DFT results

cubic Al3Ag in Pm-3m, No. 221 by optB88-vdW -> bulk elastic modulus 71 GPa
orthorhombic ordered Mg0.25Zn0.75F2 in Immm, No. 71 by HSE06@PBE -> calculated bandgap energy 6.61 eV
ordered PtGe0.5Si0.5, (100) slab, around 7 Å in thickness, indices relative to the ordered structure's axes, outermost Ge exchanged for Sn by GGA-PBE -> calculated bandgap energy 0.00 eV
ordered In0.5Al0.5P, (11-20) slab, thickness ≈ 8 Å, indexed as {110} in the underlying cubic cell, N substituted for the outermost P by GGA-PBE -> CBM depth below vacuum 4.31 eV
Cd3ZnS3Se in Ima2 by DFT-LDA -> calculated largest eigenvalue gap in the neighborhood of the Fermi level 0.736 eV, calculated E_gap (HOMO-LUMO) 0.736 eV
Bi2InSbTe6, neutral Bi vacancy (site 1 of 2) in a sheet, 20-atom cell by GGA-PBEsol -> vacuum work function 5.25 eV
tetragonal K4PtNiH4 in P4/mmm, No. 123, (110)-oriented surface, 8.5 Å slab by HSEsol -> calculated E_g^dir 1.182 eV
2H-silicon, (0001)-oriented surface, hydrogen-terminated film, 15.9 Å thick by GGA-PBE -> ionisation energy 4.52 eV
hexagonal hafnium nitride in P6_3/mmc, No. 194, (10-10)-oriented surface, 5.5 Å slab by GGA-PBE -> avg. NN distance r_NN 2.184 Å, slab thickness between the outermost nuclei 4.019 Å, shortest interatomic contact 2.163 Å
tetragonal Sr2HfTiO6 in I4/m, No. 87 by WC (remark: doubtful: it includes the strain energy of another functional's geometry) -> ΔH_f -3.32 eV/atom
trigonal Mg6S3Te2Se in P31m, No. 157, (10-10)-oriented surface, 19.2 Å slab by PBEsol+D3(BJ) (remark: doubtful: it includes the strain energy of another functional's geometry) -> surface energy σ 0.53 J m⁻²
BC15, two-dimensional (2D) nanosheet, intermediate defect pair by GGA-PBEsol (remark: doubtful) -> vacuum work function 5.23 eV
trigonal PtAuBiSn in P3m1, No. 156 by AM05 -> average volume per atom 22.6 Å3/atom
orthorhombic Cs2TeBr3Cl3 in Fmm2, No. 42 by GGA-PBEsol -> mean shortest distance from Br to any other atom 2.705 Å
TaW, (100) slab, ≈10 Å thick, Ta → Ti substitution at the outermost Ta sites by DFT-LDA -> vacuum work function 4.00 eV
hexagonal AgCu2Sn in P-6m2, No. 187, (11-20)-oriented surface, 4.1 Å slab by DFT-LDA -> calculated bandgap energy 0.00 eV
Sb2Se3 in Pnma by PBE+D3(BJ) -> effective mass of electrons 0.17 m0; vs measured: electron mass 2.2 m_e
4H-silicon carbide, P_Si (site 2 of 2), 1-in-16 replacement by GFN1-xTB (tight binding) -> calculated largest eigenvalue gap in the neighborhood of the Fermi level 2.313 eV, calculated E_gap (HOMO-LUMO) 0.000 eV; vs measured: undoped SiC (4H, P63mc): band gap 3.25 eV (298 K)
rhombohedral CoNi in R-3m, No. 166, (10-10)-oriented surface, 4.9 Å slab by SevenNet-0 (machine-learned potential) -> surface energy σ 2.26 J m⁻²
rhombohedral KScSTe in R3m, No. 160, (11-20)-oriented surface, 4.1 Å slab by GGA-PBE -> CBM depth below vacuum 2.89 eV
CsCl-type TiRu, (110)-oriented surface, 10.8 Å slab by GGA-PBEsol -> avg. NN distance r_NN 2.589 Å, slab thickness between the outermost nuclei 8.650 Å, shortest interatomic contact 2.514 Å
tetragonal ordered Hf0.5Zr0.5O2 in P-42_1m, No. 113, (001)-oriented surface, 6.4 Å slab by GGA-PBEsol -> CBM depth below vacuum 2.38 eV
K4Na4AsPCl2 in Pm by r²SCAN -> a 8.105 Å, cell parameter along the b axis 4.924 Å, unit-cell edge length c 8.729 Å
rhombohedral zinc germanium nitride in R3m, No. 160, neutral V_Zn, -0.8% biaxial strain in the (0001) plane of the ordered structure, 28-atom supercell, referenced to the pure elements by GGA-PBE (remark: doubtful: it includes the strain energy of another functional's geometry) -> formation energy E_f 3.54 eV
β-BaZrP2O8, Ge_P, 1-in-6 replacement by GGA-PBEsol -> a 5.342 Å, unit-cell edge length c 7.426 Å, mean dopant-site bond length (CN = 4) 1.747 Å, relative change in volume per atom 1.613 %
orthorhombic TaTiSi4 in F222, No. 22, (110)-oriented surface, 6.2 Å slab by GGA-PBEsol -> calculated bandgap energy 0.00 eV
monoclinic Co4MnW3P4 in Pm, No. 6 by MACE-MPA-0 (machine-learned potential) -> ΔH_f -0.51 eV/atom
cubic silver thioarsenate in P-43m, No. 215 by GGA-PBE (remark: doubtful) -> mean density of states in a window of roughly ±0.4 eV centred on E_F 0.196 states/eV per atom
rhombohedral IrSeTe in R3, No. 146, neutral V_Se (site 2 of 2), vs. pure elements, 24 atoms/cell by GGA-PBE -> formation energy E_f 1.51 eV
trigonal C2Si in P3m1, No. 156, (11-20)-oriented surface, 5.9 Å slab by GGA-PBEsol -> ionisation energy 5.13 eV
CuAl2S4, Zn_Al (4-fold site) in a sheet, 1-in-8 replacement by AM05 (remark: doubtful: it includes the strain energy of another functional's geometry) -> substitutional energy -0.21 eV
chromium dioxide, (100) slab, ≈9 Å thick, O → Se substitution at the outermost O sites by GGA-PBE -> mean density of states in a window of roughly ±0.2 eV centred on E_F 0.404 states/eV per atom, DOS spin polarization near E_F 78.04 %, largest on-site spin moment 1.881 μB